| crystal | space group | system | theory | remark | result |
|---|---|---|---|---|---|
| hydroxylated m-ZrO2(001) surface with 7.5 nm⁻² of bridging OH | - | reaction O-Zr(C5H5)(NMe2)2* + H2O → O-Zr(C5H5)(NMe2)(OH)* + HNMe2 (co-reactant's ligand exchange; following O-H* + ZrCp(NMe2)3 → O-Zr(C5H5)(NMe2)2* + HNMe2; the grafted Zr is bonded to two O and one OH of the surface), simulation box cross-sectional area: 1.07 nm2 | transition-state theory on r²SCAN+rVV10 | this method missed its lab check on barriers; a higher saddle may lie on the way; the barrier may be largely the molecule's release from another site | lg(r/s⁻¹) per vacant site for reaction from the gas phase at 200 °C and 1 Torr 2.4; lg(r/s⁻¹) per vacant site for reaction from the gas phase at 300 °C and 1 Torr 2.3; lg(r/s⁻¹) per vacant site for reaction from the gas phase at 400 °C and 1 Torr 2.3; log10(k_f/s⁻¹) at 100 °C starting from the adsorbed pre-reaction complex 1.7; log10(k_f/s⁻¹) at 200 °C starting from the adsorbed pre-reaction complex 4.0; log10(k_f/s⁻¹) at 300 °C starting from the adsorbed pre-reaction complex 5.5 |
| interstitial oxygen near the interface between amorphous HfO2 and the underlying amorphous SiO2 | - | z = 3.4 Å into a-HfO2 (z = 0 at interface 2), nearest bonded atoms 2 O at q = +2 and 4 Hf at q = -2 | HSE06 | one site in one model; its depth differs with its charge | total spin magnetization in charge state +1 1 Bohr magnetons; distance from the O atom to its nearest bonded neighbour, O, charge state +1 1.316 angstrom; q_IAO(O), charge state +1 -0.08 e; largest atomic Hirshfeld spin population, on O, charge state +1 0.62 Bohr magnetons |
| AlN | - | hafnium replacing aluminum adjacent to carbon replacing nitrogen, ground-state structure at each charge state q | HSE06 | not checked against measurements | (+1/0) CTL above the VBM 1.03 eV; pressure coefficient of the energy separation from the VBM up to the (+1/0) level 2 meV/GPa; ∂(E_CBM − ε(+1/0))/∂P 42 meV/GPa |
| Si–Si bond scission by OH⁻ in water for the silicon model cluster Si(OH)3–SiH(SiH3)2 | - | 3 added explicit waters, c(etchant) = 1 mol/L, along the associative path | ωB97M-V/SMD//B3LYP-D4 | this method missed its lab check | ΔE_elec of the reactant complex vs. separated reactants -98.7 kJ/mol; E_elec rel. to isolated reactants (TS1, Si-O formation/H transfer) -47.9 kJ/mol; ΔE_el (separated reactants → INT1 adduct) -79.5 kJ/mol; electronic energy at the second saddle point (breaking Si···Si bond) with the separated reactants taken as zero -75.5 kJ/mol; ΔE_el(separated reactants → IM2, bond broken and new group on the central atom) -127.9 kJ/mol; relative electronic energy of TS3 (H transfer, separated reactants set to zero) -95.5 kJ/mol |
| free-standing 4-cation-layer (0001) slab of hexagonal P-3m1 La2O3 | - | 3 HF adsorbed per side per 53 Å², (2×2) surface unit cell, indices of the 3.9 × 3.9 × 6.1 Å bulk cell | r²SCAN+rVV10 | not checked against measurements; the film left that phase as it relaxed, and what it became depends on the search; the phase may yet survive in DFT | mean d(F–cation) of interior F with 3 cation neighbours 2.61 angstrom; mean Bader charge, F with CN = 3 (cations), inside the film -0.84 e; mean d(F–cation) of interior F with 5 cation neighbours 2.77 angstrom; mean Bader charge, F with CN = 5 (cations), inside the film -0.84 e; mean bond length of OH bound to 4 cations (inside the film) 2.70 Å; mean Bader charge of OH bound to 4 cations (inside the film) -0.78 e |
| 4H-polytype SiC(000-1) with a single H on each top C atom, after it has adsorbed 24.4 O per nm² | - | periodic surface cell, 0.98 nm² in area | r²SCAN+rVV10 | a rebuilt layer, which a real surface needn't reach; from a provisional projection; on the hexagonally stacked one of this polytype's two terraces | average ICOHP of the intact Si–C back bonds before surface modification (lifted surface Si bonded to 2 added O) -7.27 eV; post-modification average ICOHP of the intact back-bonds to C from a raised surface Si coordinated to 2 added O -7.61 eV |
| BN | F-43m | C on B's site next to Mg on B's site, charge +1, spin 1/2, about Cs symmetry | HSE06 | - | total boron spin population -0.01 electrons; total carbon spin population 0.00 electrons; total magnesium spin population 0.03 electrons; total nitrogen spin population 0.99 electrons |
| glassy TiSi2O6 | - | one NO molecule | rev-vdW-DF2 on r²SCAN+rVV10 geometries | not checked against measurements; a learned potential made the glass; the search can miss sites where the gas takes an electron or reacts; in some cells counted from a lower form of the glass | insertion energy at the most favorable site (from the gas phase, negative when bound, median across 5 cells) -0.38 eV |